Computed values

GFN1-xTB (tight binding) run on C₃Si₇ [Imm2] (remark: doubtful: it relaxed to a cell whose proportions differ from the given one's by over 8%) finished: mean atomic volume = 15.0 Å³ per atom
LDA (VWN) run on ZrPtS₄ [P2/m], (100)-plane biaxial strain: -2% finished: calculated min. direct gap = 0.666 eV
DFT (PBEsol) run on half-Heusler ErNiSb [F4̄3m] finished: ⟨vF⟩ = 0.944 10⁵ m/s, max. atomic spin moment ms = 2.629 μ_B
DFT (PBE) run on monoclinic WO3 [P21/c], +3.6% shear strain between [100] and [010] (remark: doubtful) finished: electron effective mass m* = 0.44 m₀; vs experimental value: unstrained WO3 (P21/c): electron mass 0.9 m_e (298 K, approximate value)
DFT (PBEsol) run on Bi₄PO₄I [C2/m] (remark: doubtful: the gap is so narrow that the bands may be inverted) finished: hole effective mass mh* harmonically averaged over directions = 0.381 m₀
AM05 run on GeZrO₃ [P4mm] finished: mean atomic volume = 13.9 Å³ per atom
rev-vdW-DF2 run on SnGePCl, ultrathin sheet finished: CBM depth below vacuum = 4.67 eV
PET-OMAD-S (machine-learned potential) run on HfSn₃O₈ [P4̄2m], 4 GPa finished: mean atomic volume = 11.0 Å³ per atom
PET-MAD-S 1.6 (machine-learned potential) run on NbMo₂N₃ [P6̄m2] finished: lowest q = 0 optical phonon frequency ν_opt (minus sign if imaginary) = 90.01 cm-1
CHGNet 0.3.0 (machine-learned potential) run on IrCoAl₂ [P4/mmm], +3.6% strain applied along the [001] axis finished: elastic strain energy = 3.047 meV/atom, applied uniaxial stress (σ > 0 for tension) = 2.517 GPa
PET-OMAD-S+D3(BJ) (machine-learned potential) run on HfZrSn₂S₈ [Pm], (001)-plane biaxial strain: +1% finished: mean atomic volume = 21.1 Å³ per atom
DFT (PBEsol) run on Ga₂AlAs₂Sb [P3m1], +0.5% strain applied along the [112̄0] axis finished: elastic strain energy = 0.131 meV/atom, applied uniaxial stress (σ > 0 for tension) = 0.405 GPa
PBEsol0 run on ordered PbS₀.₇₅Se₀.₂₅ [P2/c] finished: calculated band gap = 1.53 eV
DFT (PBE) run on PrYAl4 [F-43m], -2% biaxial strain in the (001) plane finished: mean atomic volume = 20.3 Å³ per atom
PBE+U run on Cd₂CrMnO₅ [Ima2] finished: mean atomic volume = 12.8 Å³ per atom
r2SCAN+D3(BJ) run on CuGaCl₄ [C2/m] finished: calculated min. direct gap = 0.993 eV